Simulation summary

compound & space group & case & theory & remark & result \\
\hline
SiF(NH2)2(g) dissociating to SiF(NH2)(g) and NH2(g) & - & - & r²SCAN-D4//ωB97X-D3(BJ) & not checked against measurements & bond dissociation energy at 0 K 2.62 eV \\
single interstitial K atom in a-Ta2O5 & - & charge +1, mean over cells & r²SCAN & a learned potential made the glass & Bader charge of K (at the start of migration) 0.87 e; net spin moment (at the start of migration) 0 μB; distance from K to its nearest atom (at the start of migration) 2.54 Å; strain energy of the glass (at the start of migration) 0.32 eV \\
Dy-substituted m-phase Hf0.5Zr0.5O2 (P21/c) with a Dy cation fraction of 6.25% and a compensating O-vacancy fraction of 1.56% & - & stress-free, one quasi-random Hf15Zr15Dy2O63 cell & r²SCAN+rVV10 & - & mean Born effective charge of Dy 3.92 e; mean Born effective charge of Hf 5.14 e; mean Born effective charge of Zr 5.23 e; mean Born effective charge of O -2.59 e \\
saturated AlN(10-10) with one Al–NH2 bond per topmost Al and one N–H bond per topmost N & - & band of the Al-N stretch of NH2 bonded to Al and Hf (one mode per cell) at the reacting site after the step N-H* + HfCl4 → N-HfCl3* + HCl, 0.9 nm² cell & PBEsol & not checked against measurements; the product may have lower forms; less sure, as it couples to atoms that were held & infrared intensity (per cell, field normal to the surface) 31 km/mol \\
Sr4Bi3 intermetallic & I-43d, No. 220 & r2SCAN structure & r²SCAN + SOC & without dispersion, so weakly bound layers or chains may lie too far apart & ballistic conductance per area (across the (001) plane) 0.0966 ×10¹⁵ S/m²; ballistic conductance per area (across the (110) plane) 0.0993 ×10¹⁵ S/m²; ballistic conductance per area (across the (111) plane) 0.102 ×10¹⁵ S/m² \\
fluorine adatom on free-standing monolayer hexagonal BN & - & - & rev-vdW-DF2 & depends on the cell's size; such values missed their lab check & transition level above valence band (+1/0) -0.51 eV; transition level relative to the vacuum level (+1/0) -6.48 eV \\
Ru_6 on tetragonal W2N (β-Mo2N type), clean (001) surface & - & unreacted with the surface & PBEsol & the same calculation in r2SCAN+rVV10 missed its lab check; a larger cell may hold a lower, longer shape; rests on an intact structure that is metastable against reacting with the surface; the surface is metastable, as it has a lower form; the flat form isn't level & energy of the heaped or upright form less the flat-lying form 0.13 eV \\
sublimation Zn2(C6H14NO)2(Et)2(s) → Zn2(C6H14NO)2(Et)2(g) (C6H14NO has SMILES CC([O-])CCN(C)C) & - & molecular crystal, space group P-1, 2 formula units per primitive cell & PBE0-D4//rev-vdW-DF2 & the same calculation in rev-vdW-DF2 missed its lab check on differences between like compounds; the volume may be wrong, to judge by measurements & static sublimation energy (no vibrations) 115.2 kJ/mol; sublimation enthalpy at 298 K 111.4 kJ/mol; D4 dispersion part of the static sublimation energy 128.1 kJ/mol \\
SiH3* -> SiH2* + H* on PtSi(011) with Si termination, in the b < a < c setting & - & - & rev-vdW-DF2 & the saddle has no imaginary mode on a rigid slab & Si-H distance in the transition state (breaking bond) 1.77 Å; net Bader charge on the adsorbate in the transition state 0.13 e; zero-point correction to the forward barrier -0.03 eV \\
trifluoroacetylacetone (enol) adsorbed on Si0.5Ge0.5(100)-(2×1), with one H on each dimer atom & - & coverage 0.82 per nm², reacted: C5H6O2F3 (with H from the surface, on Si) & r²SCAN+rVV10 & not checked against measurements; one random arrangement of the alloy; other products may be lower & reactive adsorption energy from the gas (negative if exothermic) -1.24 eV \\
Ni5Al3 intermetallic & Cmmm, No. 65 & Ni–Al vacancy pair, with the a axis shorter than b & PBEsol & the same calculation in r2SCAN missed its lab check on diffusion in compounds; a lower path may exist & migration barrier (along a) 1.60 eV; activation energy of diffusion, formation plus migration (along a, stoichiometric crystal at 300 °C) 4.10 eV; migration barrier counted from the lowest metastable state on its path (along a) 1.38 eV; migration barrier (along b) 1.40 eV; activation energy of diffusion, formation plus migration (along b, stoichiometric crystal at 300 °C) 3.91 eV; migration barrier counted from the lowest metastable state on its path (along b) 1.18 eV \\
AlMe3 adsorbed on bare wurtzite ZnO(10-10) & - & coverage 0.75 per nm², intact & RPBE-D3//r²SCAN+rVV10 & not checked against measurements; at best metastable, as a reacted form is lower in r2SCAN+rVV10 & adsorption energy (against half a free Al2Me6 molecule) -1.90 eV \\